Formula, Symmetry, Theory, Result
ScZr2C2, "Immm, No. 71", r²SCAN, Sc 3d PDOS per atom integrated over occupied states 1.7; centre of gravity of the occupied Sc 3d states with respect to the Fermi energy -1.99 eV; Zr 4d PDOS per atom integrated over occupied states 2.8; C 2p PDOS per atom integrated over occupied states 3.4; centre of gravity of the occupied C 2p states with respect to the Fermi energy -2.75 eV
EuCO2Cl, "C2/m, No. 12", r²SCAN, O 2p PDOS per atom integrated over occupied states 4.6; centre of gravity of the occupied O 2p states with respect to the top of the valence band -6.28 eV; Cl 3p PDOS per atom integrated over occupied states 5.4; centre of gravity of the occupied Cl 3p states with respect to the top of the valence band -4.95 eV
YRu2RhB2, Cmmm, r²SCAN, lightness in the CIE L*a*b* color space 72; CIELAB a* 3; CIELAB b* -5; C* (CIELAB color) 6
YTa6Cl18, R-3, r²SCAN+rVV10, average Bader volume of Y 14.0 Å3; average Bader volume of Ta 13.6 Å3; average Bader volume of Cl 27.3 Å3